AcCl3 [P63/m] / r2SCAN (remark: doubtful) / harmonic mean of the directional hole effective masses 1.722 m0
potassium lithium molybdenum nitride KLiMoN₂ [P-4m2, tetragonal] / r2SCAN / electronic density of states near the Fermi level (within about 0.2 eV) 0.154 states/eV per atom
indium aluminum nitride InAlN₂ [P3m1, trigonal] / GW (G₀W₀@PBE) / theoretical minimum vertical band gap 2.036 eV; vs observed: Al0.5In0.5N (alloy, wurtzite, P63mc): optical gap = 2.56 eV (film, sputtered on sapphire, degenerate n-type 10^20-10^21 cm-3, Burstein-Moss shifted)
hexagonal close-packed ruthenium, at 4 GPa / EAM (force field) / softest optical mode frequency at q = 0 (negative if unstable) 151.6 cm⁻¹
Co4Cu [Cm], -3% uniaxial strain along [100] / PBEsol / total magnetic moment per atom 1.24 μB/atom
CoCl2, sheet / HSE06 / theoretical bandgap 4.18 eV
indium gallium aluminum phosphide InGaAlP₃ [P3m1, trigonal] / PBE / formation energy from the elements -0.40 eV/atom
Ag₂CuAl intermetallic [I-4m2, tetragonal] / PET-MAD-S 1.6 (machine-learned potential) / softest optical mode frequency at q = 0 (negative if unstable) 105.8 cm⁻¹